First-principles data

the (110) tetragonal NbPt2 surface [I4/mmm, no. 139] (film 11.9 angstroms in thickness) was studied in r2SCAN meta-GGA, where its electron work function equals 4.84 eV.

monoclinic InGa4P3NSb [Cm, no. 8] was studied in DFT (PBEsol), where its E_form equals -0.19 eV/atom.

Within BEEF-vdW, a Cu(i)^{0} center in monoclinic RbSbO2 [C2/c, no. 15] (32-atom supercell) is found to have a calculated widest DOS gap near the Fermi level EF of 1.538 eV and a calculated E_gap (HOMO-LUMO) of 0.301 eV.

A Cl(Se) center (site 2 of 2) in rhombohedral NaCrSe2 [R3m, no. 160] (1 of 14 replaced) was studied in optB88-vdW (remark: doubtful: it includes the strain energy of another functional's geometry), where its ΔE_sub equals -0.54 eV.

Within HSE06 hybrid DFT, a V(Ti)^{0} center (site 1 of 3) in monoclinic Ti3GeO8 [P2, no. 3] (supercell size: 24 atoms, reference: pure elements) is found to have an energy of formation of 16.49 eV.

hexagonal Ru5Ir [P-62m, no. 189] was studied in DFT (PBEsol), where its mean density of states in a window of roughly ±0.2 eV centred on EF equals 0.750 states/eV per atom, its arithmetic mean of the Voigt and Reuss shear moduli equals 218.3 GPa, its modulus of elasticity (Hill average) equals 543.8 GPa, its C11 equals 648.0 GPa, its C12 equals 202.3 GPa and its C13 equals 196.9 GPa.

1T-HfSe2 was studied in SCAN+rVV10, where its calculated widest DOS gap near the Fermi level EF equals 0.741 eV and its calculated E_gap (HOMO-LUMO) equals 0.741 eV. In experiments on HfSe2 (P-3m1), the band gap is 1.13 eV.

Within PBEsol+D3(BJ), the (100) theta-Al2O3 surface (film 11.5 angstroms in thickness) is found to have an E_vac − E_VBM of 6.93 eV.